{"formula": "Ag3MnF7", "sg": "Cm", "xc": "r2SCAN+rVV10", "site magnetic moment (max.) [Bohr magnetons]": 2.46, "magnetic polarization J [T]": 0.00, "FM stabilisation energy against the most favourable competing order [meV per magnetic atom]": -1}